DFT results

1. InAlP2 (space group P-4m2), Ru on Al's site: DD-RSH-CAM highest stable charge state 1 e
2. ordered Mg₀.₇₅Cd₀.₂₅Te (space group P4̄3m), Er dopant on a Mg site (ErMg), an ordered alloy: r2SCAN+rVV10 with HSE06 band edges (remark: the carriers may be the host's own; this method missed its lab check) highest stable charge state 1 e